Compound	Symmetry	System	Functional	Result
WTa2N3	P-62m	-	DFT (PBEsol)	basal-plane ρλ 14.90 10⁻¹⁶ Ω m²; ρ0 × λ (∥ c) 8.362 10⁻¹⁶ Ω m²; isotropic Poisson ratio (VRH) 0.314; longitudinal acoustic velocity (polycrystalline average) 5.997 km/s; transverse sound velocity vt of the polycrystalline aggregate 3.122 km/s; Debye temperature from elastic constants 466.8 K
AlB2-type VB2	P6/mmm	at 15 GPa	r2SCAN meta-GGA	basal-plane ρλ 7.658 10⁻¹⁶ Ω m²; ρ0 × λ (∥ c) 6.034 10⁻¹⁶ Ω m²
CuAl	P4/nmm	-	DFT (PBEsol)	basal-plane ρλ 9.449 10⁻¹⁶ Ω m²; ρ0 × λ (∥ c) 13.87 10⁻¹⁶ Ω m²
TaWC2	P3m1	-	r2SCAN meta-GGA	basal-plane ρλ 17.65 10⁻¹⁶ Ω m²; ρ0 × λ (∥ c) 6.671 10⁻¹⁶ Ω m²
NbVSi	P3m1	-	r2SCAN meta-GGA	basal-plane ρλ 10.61 10⁻¹⁶ Ω m²; ρ0 × λ (∥ c) 13.55 10⁻¹⁶ Ω m²
Ni2Ta	I4/mmm	-	DFT (PBEsol)	basal-plane ρλ 12.09 10⁻¹⁶ Ω m²; ρ0 × λ (∥ c) 15.18 10⁻¹⁶ Ω m²
anti-NiAs-type NbN	-	-	DFT (PBEsol)	basal-plane ρλ 24.16 10⁻¹⁶ Ω m²; ρ0 × λ (∥ c) 16.08 10⁻¹⁶ Ω m²
D022 Pd3Nb	I4/mmm	-	r2SCAN meta-GGA	basal-plane ρλ 11.54 10⁻¹⁶ Ω m²; ρ0 × λ (∥ c) 19.48 10⁻¹⁶ Ω m²
face-centered cubic Ti	-	(111)-plane biaxial strain: +1.6%, cell clamped out of plane	DFT (PBE)	basal-plane ρλ 5.654 10⁻¹⁶ Ω m²; ρ0 × λ (∥ c) 5.918 10⁻¹⁶ Ω m²; strain energy per atom 7.380 meV per atom; average in-plane stress (tensile positive) 3.962 GPa
AlB2-type ScB2	P6/mmm	-	r2SCAN meta-GGA	basal-plane ρλ 9.982 10⁻¹⁶ Ω m²; ρ0 × λ (∥ c) 12.19 10⁻¹⁶ Ω m²
VMoN2	P-6m2	-	DFT (PBEsol)	basal-plane ρλ 8.194 10⁻¹⁶ Ω m²; ρ0 × λ (∥ c) 108.7 10⁻¹⁶ Ω m²
hcp Li	P6_3/mmc	uniaxial strain ε = -1.5% along [0001]	r2SCAN meta-GGA	basal-plane ρλ 9.821 10⁻¹⁶ Ω m²; ρ0 × λ (∥ c) 9.604 10⁻¹⁶ Ω m²
fluorite-type In2Au	-	+2% biaxial strain parallel to (111)	DFT (PBEsol)	basal-plane ρλ 11.49 10⁻¹⁶ Ω m²; ρ0 × λ (∥ c) 12.09 10⁻¹⁶ Ω m²; average in-plane stress (tensile positive) 2.216 GPa
Al2CuNi	P4/mmm	-	BLYP	basal-plane ρλ 10.29 10⁻¹⁶ Ω m²; ρ0 × λ (∥ c) 12.55 10⁻¹⁶ Ω m²
α-Zr	P6_3/mmc	-	r2SCAN meta-GGA	basal-plane ρλ 16.53 10⁻¹⁶ Ω m²; ρ0 × λ (∥ c) 11.72 10⁻¹⁶ Ω m²
Ru2NbTi	P4/mmm	-	r2SCAN meta-GGA	basal-plane ρλ 9.720 10⁻¹⁶ Ω m²; ρ0 × λ (∥ c) 13.79 10⁻¹⁶ Ω m²
fluorite-type LaH2	-	+0.5% biaxial strain parallel to (001)	DFT (PBEsol)	basal-plane ρλ 17.00 10⁻¹⁶ Ω m²; ρ0 × λ (∥ c) 16.56 10⁻¹⁶ Ω m²; strain energy per atom 0.197 meV per atom; average in-plane stress (tensile positive) 0.429 GPa
fcc Ir	Fm-3m	+1.5% biaxial strain parallel to (001)	DFT (PBEsol)	basal-plane ρλ 3.635 10⁻¹⁶ Ω m²; ρ0 × λ (∥ c) 3.865 10⁻¹⁶ Ω m²; strain energy per atom 12.73 meV per atom; average in-plane stress (tensile positive) 9.510 GPa
body-centered cubic V	-	-0.5% biaxial strain parallel to (001)	r2SCAN meta-GGA	basal-plane ρλ 3.486 10⁻¹⁶ Ω m²; ρ0 × λ (∥ c) 3.547 10⁻¹⁶ Ω m²; strain energy per atom 0.504 meV per atom; average in-plane stress (tensile positive) -1.203 GPa
hexagonal MoP	-	-	AM05	basal-plane ρλ 12.45 10⁻¹⁶ Ω m²; ρ0 × λ (∥ c) 8.923 10⁻¹⁶ Ω m²
Cd2LaGe2	P-3m1	-	DFT (PBEsol)	basal-plane ρλ 15.96 10⁻¹⁶ Ω m²; ρ0 × λ (∥ c) 14.44 10⁻¹⁶ Ω m²; isotropic Poisson ratio (VRH) 0.350; longitudinal acoustic velocity (polycrystalline average) 3.677 km/s; transverse sound velocity vt of the polycrystalline aggregate 1.764 km/s; Debye temperature from elastic constants 204.4 K
PdIn	P-6m2	-	r2SCAN meta-GGA	basal-plane ρλ 9.673 10⁻¹⁶ Ω m²; ρ0 × λ (∥ c) 9.125 10⁻¹⁶ Ω m²
MoNbZrC2	R3m	-	r2SCAN meta-GGA	basal-plane ρλ 17.39 10⁻¹⁶ Ω m²; ρ0 × λ (∥ c) 19.26 10⁻¹⁶ Ω m²; isotropic Poisson ratio (VRH) 0.261; longitudinal acoustic velocity (polycrystalline average) 7.263 km/s; transverse sound velocity vt of the polycrystalline aggregate 4.129 km/s; Debye temperature from elastic constants 577.4 K
AlCuPt2	P3m1	with the lattice vectors of Ag2CuAl	DFT (PBEsol)	basal-plane ρλ 10.11 10⁻¹⁶ Ω m²; ρ0 × λ (∥ c) 33.10 10⁻¹⁶ Ω m²
LiAg	P-6m2	on the lattice of LiPt	DFT (PBE)	basal-plane ρλ 7.915 10⁻¹⁶ Ω m²; ρ0 × λ (∥ c) 9.943 10⁻¹⁶ Ω m²
CuMo	P4/mmm	-	DFT (PBEsol)	basal-plane ρλ 4.766 10⁻¹⁶ Ω m²; ρ0 × λ (∥ c) 12.23 10⁻¹⁶ Ω m²
VTaC2	P3m1	with the lattice vectors of TaSiC2	r2SCAN meta-GGA	basal-plane ρλ 13.21 10⁻¹⁶ Ω m²; ρ0 × λ (∥ c) 5.120 10⁻¹⁶ Ω m²
Sc2C	R-3m	-	r2SCAN meta-GGA	basal-plane ρλ 20.76 10⁻¹⁶ Ω m²; ρ0 × λ (∥ c) 220.4 10⁻¹⁶ Ω m²
MoWCSi	P3m1	-	r2SCAN meta-GGA	basal-plane ρλ 20.84 10⁻¹⁶ Ω m²; ρ0 × λ (∥ c) 11.28 10⁻¹⁶ Ω m²
rock-salt TaC	Fm-3m	+1% biaxial strain in the (001) plane	r2SCAN meta-GGA	basal-plane ρλ 7.090 10⁻¹⁶ Ω m²; ρ0 × λ (∥ c) 7.066 10⁻¹⁶ Ω m²; strain energy per atom 5.867 meV per atom; average in-plane stress (tensile positive) 8.272 GPa
Au	I4/mmm	-	DFT (PBEsol)	basal-plane ρλ 8.350 10⁻¹⁶ Ω m²; ρ0 × λ (∥ c) 8.504 10⁻¹⁶ Ω m²
kotulskite (PdTe)	P63/mmc	-3.6% uniaxial strain along [0001]	DFT (PBEsol)	basal-plane ρλ 11.01 10⁻¹⁶ Ω m²; ρ0 × λ (∥ c) 6.718 10⁻¹⁶ Ω m²; strain energy per atom 11.20 meV per atom; axial stress under uniaxial loading (tensile positive) -4.827 GPa